Calculated properties

We ran PBE on zinc-blende SiGe(110) (H-capped slab of thickness 4.0 Å) and found that its EA is 2.89 eV.